First-principles data

When tetragonal FeNiP2Sc [I-4m2, No. 119] is calculated with r²SCAN, the d ln M/d ln V is 2.03 and the bulk modulus B is 158 GPa.
When tetragonal FeIrO4 [I41md, No. 109] is calculated with r²SCAN+U, the d ln M/d ln V is 0.59 and the bulk modulus B is 227 GPa.
When tetragonal Ca2Mn6ScSi6 [I4/mmm, No. 139] is calculated with r²SCAN, the d ln M/d ln V is 0.88 and the bulk modulus B is 79.8 GPa.
We ran r²SCAN on orthorhombic GaV2 [Cmcm, No. 63] and found that its d ln M/d ln V is 10.4 and its bulk modulus B is 141 GPa.
When hexagonal InLa6Sn2 [P-62m, No. 189] is calculated with r²SCAN, the d ln M/d ln V is 0.32 and the bulk modulus B is 43.6 GPa.
When Sc2VPd9 [P4/mmm] is calculated with r²SCAN, the d ln M/d ln V is 2.77 and the bulk modulus B is 166 GPa.
When tetragonal CrPt6Ti [P4/mmm, No. 123] is calculated with r²SCAN, the d ln M/d ln V is 0.61 and the bulk modulus B is 245 GPa.
When cubic AlTe4V2 [Fd-3m, No. 227] is calculated with r²SCAN+rVV10, the d ln M/d ln V is 0.31 and the bulk modulus B is 62.6 GPa.
When tetragonal Hf2PdV [P4/mmm, No. 123] is calculated with r²SCAN, the d ln M/d ln V is 1.68 and the bulk modulus B is 137 GPa.
When orthorhombic CeHNiSn [Pnma, No. 62] is calculated with r²SCAN, the d ln M/d ln V is 1.07 and the bulk modulus B is 77.1 GPa.
When Th2Zn17-type Al2Fe15Sm2 is calculated with r²SCAN (remark: 4f moments left out), the d ln M/d ln V is 0.68 and the bulk modulus B is 120 GPa.
When W2Mn3Fe [P63/mmc] is calculated with r²SCAN, the d ln M/d ln V is 2.31 and the bulk modulus B is 177 GPa.
When hexagonal Co12Si7Zr2 [P-6, No. 174] is calculated with r²SCAN, the d ln M/d ln V is 2.71 and the bulk modulus B is 205 GPa.
When cubic Ce4Sb3 [I-43d, No. 220] is calculated with r²SCAN+rVV10, the d ln M/d ln V is 0.30 and the bulk modulus B is 58.0 GPa.
We ran r²SCAN on CaC2-type C2Yb and found that its d ln M/d ln V is -1.97 and its bulk modulus B is 76.6 GPa.
We ran r²SCAN on MnPdP [P4/nmm] and found that its d ln M/d ln V is 1.56 and its bulk modulus B is 151 GPa.